{"compound": "K2TlUCl8", "space_group": "P2/m", "method": "HSE06", "theoretical band gap [eV]": 1.26}
{"compound": "Am(OH)2Cl", "space_group": "P21/m", "method": "r2SCAN", "nearest neighbours (O–H) [Å]": 0.97, "nearest neighbours (Am–O) [Å]": 2.41, "nearest neighbours (H–Cl) [Å]": 2.54}
{"compound": "BaPb(SO4)2", "space_group": "Pmc2_1", "method": "r2SCAN", "formation energy [eV/atom]": -2.02}
{"compound": "C16H12O2", "space_group": "P2_1", "method": "r²SCAN+rVV10", "shear modulus [GPa]": 5.3, "Young's modulus [GPa]": 14.1, "Poisson ratio": 0.32, "density [g/cm³]": 1.39, "hydrostatic bulk modulus [GPa]": 12.4, "universal anisotropy index": 2.0}
{"compound": "EuIr2B2", "space_group": "Fddd", "method": "r2SCAN", "interband ε2 (3 eV)": 15, "interband ε2 (5 eV)": 6.6}
{"compound": "CsEuZnSe3", "space_group": "Cmcm", "method": "r²SCAN+rVV10", "electrons per atom (filled shells, Cs 5p)": 6.0, "band centre from the Fermi level (filled shells, Cs 5p) [eV]": -7.96, "electrons per atom (filled shells, Eu 5d)": 1.9, "electrons per atom (filled shells, Eu 4f)": 6.5, "band centre from the Fermi level (filled shells, Eu 4f) [eV]": -0.82, "electrons per atom (filled shells, Zn 3d)": 10}
{"compound": "Zr3Pd3Zn2Al", "space_group": "Amm2", "method": "r2SCAN", "remark": "metallic, and in good metals electrons carry most of the heat", "bulk over shear modulus": 3.17, "longitudinal sound speed [km/s]": 5.03, "transverse sound speed [km/s]": 2.37, "mean sound speed [km/s]": 2.67, "Debye temperature [K]": 306, "minimum lattice thermal conductivity [W/(m K)]": 0.81}
{"compound": "BaAu2SnS4", "space_group": "I222", "method": "r²SCAN+rVV10", "shear modulus [GPa]": 11.8, "Young's modulus [GPa]": 31.8, "Poisson ratio": 0.35, "density [g/cm³]": 6.23, "hydrostatic bulk modulus [GPa]": 34.1, "universal anisotropy index": 1.4, "experimental value": "BaAu2SnS4 (orthorhombic, C2221): density = 6.34 g/cm³ (calculated from lattice parameters)"}